Calculated properties

Compound  Case  Theory  Result
α-quartz silica  substitutional N impurity at the O site (N_{O}), charge 0, spin 1/2, about C1 symmetry, nucleus: O with 2 Si at 1.61 to 1.62 Å, 2.67 Å from the atom with the most spin  HSE  isotropic ¹⁷O HFCC -2.13 MHz; oxygen-17 anisotropic hyperfine constant b, defined by A∥ = a + 2b -3.73 MHz; ¹⁷O quadrupole coupling constant -5.18 MHz; quadrupole asymmetry parameter 0.16; net unpaired spin inside the atomic Voronoi polyhedron 0.018 electrons; p-orbital spin population in the atom's PAW sphere 0.016 electrons
monoclinic hafnium oxide  vacancy–Mg complex (V_{O}–Mg_{Hf}), charge -1, spin 1/2, on the O site with 3 Hf at a mean 2.08 Å, about C1 symmetry, nucleus: O with 2 Hf at 1.98 to 2.07 Å and 1 Mg at 2.03 Å, 3.94 Å from the atom with the most spin  PBEsol on HSE06 geometries  isotropic ¹⁷O HFCC -9.02 MHz; oxygen-17 anisotropic hyperfine constant b, defined by A∥ = a + 2b -0.89 MHz; ¹⁷O quadrupole coupling constant 0.61 MHz; net unpaired spin inside the atomic Voronoi polyhedron 0.020 electrons